First-principles data

Calculations on Hg2 O1 Se1 Tl4 (P2/m) with DFT-PBEsol yield a ⟨d⟩ from the O site to its 6 NNs of 2.586 angstrom.